Simulation summary

r2SCAN+D4 run on I3 Li2 (C2/m, No. 12) (remark: without LO-TO splitting) finished: top optical phonon = 244 cm-1
HSEsol run on ordered Mg₀.₇₅Hg₀.₂₅Te (P4̄3m, No. 215) (remark: without LO-TO splitting) finished: top optical phonon = 271 cm-1
DFT-r2SCAN run on Al4 O12 Sc2 W1 (R3̄, No. 148) (remark: without LO-TO splitting) finished: top optical phonon = 884 cm-1
r2SCANh run on Al1 In2 N3 (Cc, No. 9) (remark: without LO-TO splitting) finished: top optical phonon = 684 cm-1
DFT-r2SCAN run on Al2 Be1 N4 Si1 (Pc, No. 7) (remark: without LO-TO splitting) finished: top optical phonon = 910 cm-1
DFT-HSE06 run on Hf1 O6 Pb2 Ti1 (R3m, No. 160) (remark: without LO-TO splitting) finished: top optical phonon = 821 cm-1
DFT-r2SCAN run on HBO2 (P21/c) (remark: without LO-TO splitting) finished: top optical phonon = 3330 cm-1
r2SCAN+U run on O13 Si2 W3 (P31m, No. 157) (remark: without LO-TO splitting) finished: top optical phonon = 1187 cm-1